When an O atom (neighbours In at 2.07 Å (which has 5 O), In at 2.16 Å (6 O), In at 2.20 Å (6 O)) in amorphous oxide with a metal composition of In:Ga:Zn = 5:1:6 (quenched sample no. 2, free of defects, convolved with a 1 eV broadening function, energies calibrated on the observed peak of ZnO) is calculated with r²SCAN with a full core hole (remark: not checked against measurements; a learned potential made the glass), the peak cross-section of the O K-edge absorption (1st of 4 peaks) is 0.88 Mb, the peak cross-section of the O K-edge absorption (2nd of 4 peaks) is 0.94 Mb, the peak cross-section of the O K-edge absorption (3rd of 4 peaks) is 0.70 Mb and the peak cross-section of the O K-edge absorption (4th of 4 peaks) is 0.31 Mb. We ran r²SCAN with a full core hole on an O atom (of a hydroxyl; neighbours Zn at 2.02 Å (which has 4 O), In at 2.21 Å (6 O), Zn at 2.27 Å (5 O); H at 0.990 Å; 0.99 Å from the defect) at interstitial H (charge +1; as a hydroxyl; nearest metals Zn at 2.4 Å, In at 2.5 Å, Zn at 2.6 Å, In at 2.6 Å and In at 2.7 Å) in amorphous InZnO_x (In/Zn = 1/1) (smeared by 1 eV, energy axis anchored to the peak position measured for ZnO) (remark: not checked against measurements; a learned potential made the glass) and found that its peak cross-section of the O K-edge absorption (1st of 2 peaks) is 1.16 Mb and its peak cross-section of the O K-edge absorption (2nd of 2 peaks) is 1.05 Mb. We ran r²SCAN with half a core hole on an O atom (neighbours Ga at 2.03 Å (which has 5 O), In at 2.03 Å (4 O), In at 2.14 Å (5 O), In at 2.39 Å (7 O); 2.75 Å from the defect) at an O vacancy (charge +2; the missing O was bonded to 3 In and 1 Zn; nearest metals In at 2.4 Å, Zn at 2.5 Å, In at 2.6 Å, In at 2.6 Å and In at 3.4 Å) in amorphous oxide with a metal composition of In:Ga:Zn = 2:1:1 (smeared by 1 eV, energy axis anchored to the peak position measured for ZnO) (remark: not checked against measurements; a learned potential made the glass) and found that its peak cross-section of the O K-edge absorption (1st of 4 peaks) is 0.80 Mb, its peak cross-section of the O K-edge absorption (2nd of 4 peaks) is 0.86 Mb, its peak cross-section of the O K-edge absorption (3rd of 4 peaks) is 0.94 Mb and its peak cross-section of the O K-edge absorption (4th of 4 peaks) is 0.54 Mb. When an O atom (neighbours Ga at 1.85 Å (which has 4 O), Zn at 2.05 Å (5 O), In at 2.16 Å (5 O), Zn at 2.23 Å (4 O)) in non-crystalline InGaZnO4 (quenched sample no. 4, free of defects, convolved with a 1 eV broadening function, energies calibrated on the observed peak of ZnO) is calculated with r²SCAN with half a core hole (remark: not checked against measurements; a learned potential made the glass), the peak cross-section of the O K-edge absorption (1st of 2 peaks) is 1.38 Mb and the peak cross-section of the O K-edge absorption (2nd of 2 peaks) is 0.64 Mb. We ran LAK with a full core hole on r²SCAN geometries on an O atom (of a hydroxyl; neighbours Ga at 1.94 Å (which has 5 O), In at 2.18 Å (6 O), In at 2.54 Å (6 O); H at 1.022 Å; 1.02 Å from the defect) at interstitial H (charge +1; as a hydroxyl; nearest metals Ga at 2.4 Å, Ga at 2.5 Å, In at 2.5 Å, In at 2.6 Å and Ga at 3.1 Å) in amorphous InGaO_x (In/Ga = 1/1) (smeared by 1 eV, energy axis anchored to the peak position measured for ZnO) (remark: not checked against measurements; a learned potential made the glass) and found that its peak cross-section of the O K-edge absorption (1st of 2 peaks) is 0.94 Mb and its peak cross-section of the O K-edge absorption (2nd of 2 peaks) is 1.20 Mb. When an O atom (neighbours Zn at 1.95 Å (which has 5 O), Zn at 1.96 Å (4 O), Zn at 2.07 Å (4 O), In at 2.20 Å (4 O); 3.38 Å from the defect) at an O vacancy (charge 0; the missing O was bonded to 2 In and 2 Zn; nearest metals Zn at 1.7 Å, In at 1.7 Å, In at 2.3 Å, Zn at 3.0 Å and Ga at 3.5 Å) in amorphous oxide with a metal composition of In:Ga:Zn = 1:1:2 (smeared by 1 eV, energy axis anchored to the peak position measured for ZnO) is calculated with r²SCAN with a full core hole (remark: not checked against measurements; a learned potential made the glass; the structure isn't a minimum in HSE06), the peak cross-section of the O K-edge absorption (1st of 3 peaks) is 1.32 Mb, the peak cross-section of the O K-edge absorption (2nd of 3 peaks) is 0.59 Mb and the peak cross-section of the O K-edge absorption (3rd of 3 peaks) is 0.52 Mb. We ran LAK with a full core hole on r²SCAN geometries on an O atom (neighbours Zn at 1.89 Å (which has 4 O), Zn at 2.00 Å (4 O), In at 2.06 Å (6 O), Zn at 2.22 Å (5 O)) in amorphous oxide with a metal composition of In:Ga:Zn = 2:1:2 (no defects, quench no. 4, restructured to lower energy, spectral broadening 1 eV, energy calibration based on the experimental peak position of ZnO) (remark: not checked against measurements; a learned potential made the glass) and found that its peak cross-section of the O K-edge absorption (1st of 2 peaks) is 0.89 Mb and its peak cross-section of the O K-edge absorption (2nd of 2 peaks) is 0.58 Mb. We ran LAK with a full core hole on r²SCAN geometries on an O atom (neighbours In at 2.08 Å (which has 5 O), In at 2.28 Å (6 O), In at 2.32 Å (6 O), In at 2.52 Å (6 O)) in non-crystalline In2O3 (quenched sample no. 2, free of defects, convolved with a 1 eV broadening function, energies calibrated on the observed peak of ZnO) (remark: not checked against measurements; a learned potential made the glass) and found that its peak cross-section of the O K-edge absorption (the only peak) is 0.97 Mb. When an O atom (neighbours Zn at 1.92 Å (which has 4 O), Ga at 1.96 Å (5 O), Zn at 1.96 Å (5 O), Zn at 2.24 Å (5 O)) in amorphous In-Ga-Zn oxide (In:Ga:Zn = 1:1:4) (defect-free, quenched sample 1, 1 eV broadening, energy scale calibrated to ZnO's measured peak) is calculated with r²SCAN with a full core hole (remark: not checked against measurements; a learned potential made the glass), the peak cross-section of the O K-edge absorption (1st of 4 peaks) is 1.11 Mb, the peak cross-section of the O K-edge absorption (2nd of 4 peaks) is 0.59 Mb, the peak cross-section of the O K-edge absorption (3rd of 4 peaks) is 0.88 Mb and the peak cross-section of the O K-edge absorption (4th of 4 peaks) is 0.43 Mb. We ran r²SCAN with a full core hole on an O atom (neighbours Ga at 1.82 Å (which has 4 O), Ga at 1.83 Å (4 O), Zn at 2.05 Å (5 O)) in amorphous oxide with a metal composition of In:Ga:Zn = 5:1:3 (quenched sample no. 2, free of defects, convolved with a 1 eV broadening function, energies calibrated on the observed peak of ZnO) (remark: not checked against measurements; a learned potential made the glass) and found that its peak cross-section of the O K-edge absorption (the only peak) is 1.40 Mb. We ran r²SCAN with half a core hole on an O atom (of a hydroxyl; neighbours In at 2.23 Å (which has 5 O), In at 2.26 Å (6 O), In at 2.31 Å (5 O); H at 0.995 Å; 1.0 Å from the defect) at interstitial H (charge +1; as a hydroxyl; nearest metals In at 2.6 Å, In at 2.6 Å, In at 2.7 Å, Ga at 2.8 Å and In at 3.0 Å) in amorphous In-Ga-Zn oxide (In:Ga:Zn = 4:2:3) (1 eV broadening, energy scale calibrated to ZnO's measured peak) (remark: not checked against measurements; a learned potential made the glass) and found that its peak cross-section of the O K-edge absorption (1st of 3 peaks) is 0.91 Mb, its peak cross-section of the O K-edge absorption (2nd of 3 peaks) is 1.31 Mb and its peak cross-section of the O K-edge absorption (3rd of 3 peaks) is 0.47 Mb. When an O atom (neighbours Ga at 1.88 Å (which has 3 O), Zn at 1.96 Å (4 O), In at 2.24 Å (5 O), Zn at 2.31 Å (4 O); 2.24 Å from the defect) at an O vacancy (charge 0; the missing O was bonded to 2 In, 1 Ga and 1 Zn; nearest metals Ga at 1.5 Å, In at 1.9 Å, Zn at 2.0 Å, In at 2.6 Å and Ga at 3.0 Å) in amorphous In-Ga-Zn oxide (In:Ga:Zn = 3:1:2) (1 eV broadening, energy scale calibrated to ZnO's measured peak) is calculated with r²SCAN with half a core hole (remark: not checked against measurements; a learned potential made the glass), the peak cross-section of the O K-edge absorption (1st of 3 peaks) is 1.02 Mb, the peak cross-section of the O K-edge absorption (2nd of 3 peaks) is 1.28 Mb and the peak cross-section of the O K-edge absorption (3rd of 3 peaks) is 0.55 Mb. We ran r²SCAN with half a core hole on an O atom (neighbours Ga at 1.83 Å (which has 4 O), Ga at 1.90 Å (4 O), Zn at 2.08 Å (4 O); 2.48 Å from the defect) at an O vacancy (charge +2; the missing O was bonded to 1 In, 2 Ga and 1 Zn; nearest metals Ga at 2.4 Å, Zn at 2.5 Å, In at 2.5 Å, Ga at 2.8 Å and Ga at 3.6 Å) in amorphous oxide with a metal composition of In:Ga:Zn = 1:2:1 (smeared by 1 eV, energy axis anchored to the peak position measured for ZnO) (remark: not checked against measurements; a learned potential made the glass) and found that its peak cross-section of the O K-edge absorption (1st of 2 peaks) is 1.31 Mb and its peak cross-section of the O K-edge absorption (2nd of 2 peaks) is 0.41 Mb. We ran r²SCAN with half a core hole on an O atom (neighbours In at 2.14 Å (which has 5 O), In at 2.18 Å (6 O), In at 2.29 Å (4 O), In at 2.34 Å (6 O); 2.76 Å from the defect) at an O vacancy (charge 0; the missing O was bonded to 3 In; nearest metals In at 1.7 Å, In at 2.0 Å, In at 2.1 Å, In at 3.7 Å and In at 3.7 Å) in amorphous InGaO_x (In/Ga = 3/1) (smeared by 1 eV, energy axis anchored to the peak position measured for ZnO) (remark: not checked against measurements; a learned potential made the glass; the structure isn't a minimum in HSE06; it may ionize in a larger cell) and found that its peak cross-section of the O K-edge absorption (1st of 3 peaks) is 1.21 Mb, its peak cross-section of the O K-edge absorption (2nd of 3 peaks) is 0.94 Mb and its peak cross-section of the O K-edge absorption (3rd of 3 peaks) is 0.88 Mb. We ran r²SCAN with a full core hole on an O atom (neighbours Zn at 1.89 Å (which has 3 O), Zn at 1.97 Å (4 O), Zn at 2.04 Å (4 O), Zn at 2.12 Å (4 O); 3.14 Å from the defect) at an O vacancy (charge +2; the missing O was bonded to 1 In and 3 Zn; nearest metals Zn at 2.2 Å, Zn at 2.6 Å, In at 2.7 Å, Zn at 2.7 Å and Zn at 3.3 Å) in amorphous oxide with a metal composition of In:Ga:Zn = 3:1:1 (smeared by 1 eV, energy axis anchored to the peak position measured for ZnO) (remark: not checked against measurements; a learned potential made the glass) and found that its peak cross-section of the O K-edge absorption (the only peak) is 1.30 Mb. When an O atom (neighbours Zn at 1.91 Å (which has 3 O), Zn at 1.96 Å (5 O), In at 2.08 Å (4 O); 2.77 Å from the defect) at an O vacancy (charge 0; the missing O was bonded to 1 In, 1 Ga and 2 Zn; nearest metals Ga at 1.7 Å, Zn at 1.7 Å, Zn at 1.9 Å, In at 2.8 Å and Ga at 3.5 Å) in amorphous oxide with a metal composition of In:Ga:Zn = 1:3:6 (smeared by 1 eV, energy axis anchored to the peak position measured for ZnO) is calculated with LAK with a full core hole on r²SCAN geometries (remark: not checked against measurements; a learned potential made the glass), the peak cross-section of the O K-edge absorption (1st of 3 peaks) is 0.88 Mb, the peak cross-section of the O K-edge absorption (2nd of 3 peaks) is 0.41 Mb and the peak cross-section of the O K-edge absorption (3rd of 3 peaks) is 0.45 Mb. We ran LAK with a full core hole on r²SCAN geometries on an O atom (neighbours Ga at 1.91 Å (which has 4 O), Ga at 1.95 Å (5 O), Zn at 2.20 Å (5 O), In at 2.33 Å (6 O)) in amorphous oxide with a metal composition of In:Ga:Zn = 1:3:2 (quenched sample no. 1, free of defects, convolved with a 1 eV broadening function, energies calibrated on the observed peak of ZnO) (remark: not checked against measurements; a learned potential made the glass) and found that its peak cross-section of the O K-edge absorption (1st of 4 peaks) is 1.08 Mb, its peak cross-section of the O K-edge absorption (2nd of 4 peaks) is 1.13 Mb, its peak cross-section of the O K-edge absorption (3rd of 4 peaks) is 0.60 Mb and its peak cross-section of the O K-edge absorption (4th of 4 peaks) is 0.31 Mb. When an O atom (neighbours Ga at 1.93 Å (which has 4 O), Ga at 1.94 Å (4 O), Ga at 2.07 Å (5 O), Ga at 2.30 Å (5 O)) in non-crystalline Ga2O3 (quenched sample no. 1, free of defects, convolved with a 1 eV broadening function, energies calibrated on the observed peak of ZnO) is calculated with LAK with a full core hole on r²SCAN geometries (remark: not checked against measurements; a learned potential made the glass), the peak cross-section of the O K-edge absorption (1st of 2 peaks) is 1.42 Mb and the peak cross-section of the O K-edge absorption (2nd of 2 peaks) is 0.92 Mb.